First-principles data

## cubic Rb$_{3}$Sc(BO$_{3}$)$_{2}$(110) slab in Fd$\bar{3}$m
DFT-r2SCAN results
surface energy: 0.5 J/m2

## orthorhombic ordered Cd$_{0.5}$Zn$_{0.5}$Sb$_{2}$(110) slab in F222
r2SCAN+rVV10 results
surface energy: 0.5 J/m2

## rhombohedral SbSiSe$_{3}$(0001) slab in R$\bar{3}$
r2SCAN+rVV10 results
surface energy: 0.1 J/m2

## cubic nitrogen(III) fluoride (NF$_{3}$) in I$\bar{4}$3d, (110) surface
r2SCAN+rVV10 results
surface energy: 0.1 J/m2

## NaAl4W3Re4O27 in P21, (101) surface
DFT-r2SCAN results
surface energy: 1.2 J/m2

## monoclinic Sr$_{3}$Ir$_{2}$O$_{8}$(10$\bar{1}$) slab in P2$_{1}$/m
DFT-r2SCAN results
surface energy: 0.7 J/m2

## HfB in I41/amd, (001) surface
DFT-r2SCAN results
surface energy: 1.9 J/m2

## orthorhombic BaPbSi$_{2}$O$_{6}$(130) slab in Cmcm
DFT-r2SCAN results
surface energy: 0.8 J/m2

## monoclinic MgTi$_{2}$N$_{3}$(10$\bar{1}$) slab in C2/m
DFT-r2SCAN results
surface energy: 1.3 J/m2

## tetragonal NdPdSb$_{2}$(103) slab in P4/nmm
DFT-r2SCAN results
surface energy: 0.8 J/m2

## tetragonal Sc$_{4}$GaGe$_{3}$O$_{4}$(101) slab in P$\bar{4}$2m
DFT-r2SCAN results
surface energy: 1.1 J/m2

## tetragonal Y$_{4}$GaSe$_{3}$(100) slab in I4/mmm
DFT-r2SCAN results
surface energy: 0.7 J/m2

## ReB2-type tungsten diboride(21$\bar{3}$0) slab in P6$_{3}$/mmc
DFT-r2SCAN results
surface energy: 3.6 J/m2

## monoclinic TlCuHfS$_{3}$(100) slab in P2$_{1}$/m
DFT-r2SCAN results
surface energy: 0.2 J/m2

## monoclinic Co$_{3}$TiO$_{8}$(101) slab in P2$_{1}$/c
DFT-r2SCAN results
surface energy: 1.3 J/m2

## cubic Ba$_{4}$CdSb$_{3}$O$_{12}$(210) slab in Im$\bar{3}$m
DFT-PBEsol results
surface energy: 0.8 J/m2

## Sc$_2$NaAsS$_2$ in R3m, (10$\bar{1}$4)-oriented surface
DFT-r2SCAN results
surface energy: 0.7 J/m2

## hexagonal tantalum monocarbide (TaC) in P6$_{3}$/mmc, (20$\bar{2}$1) surface
DFT-r2SCAN results
surface energy: 2.5 J/m2
lab value: TaC (phase not stated): mean surface energy 1.29 J/m² (1373 K)

## ZnPdMg$_2$Ge$_2$ in P$\bar{4}$m2, (101)-oriented surface
DFT-r2SCAN results
surface energy: 0.9 J/m2

## Fe8Co7Cu in Pm-3m, (210) surface
DFT-r2SCAN results
surface energy: 2.8 J/m2

## ZrNb7 in R-3m, (01-12) surface
DFT-r2SCAN results
surface energy: 2.1 J/m2

## rhombohedral HfTi$_{2}$Nb$_{4}$Mo(01$\bar{1}$5) slab in R3m
DFT-r2SCAN results
surface energy: 2.3 J/m2

## tetragonal Ba$_{2}$NbO$_{4}$(001) slab in I4/mmm
DFT-r2SCAN results
surface energy: 0.5 J/m2

## hexagonal ordered Hf$_{0.25}$Ti$_{0.75}$(10$\bar{1}$1) slab in P6$_{3}$/mmc
DFT-r2SCAN results
surface energy: 2.2 J/m2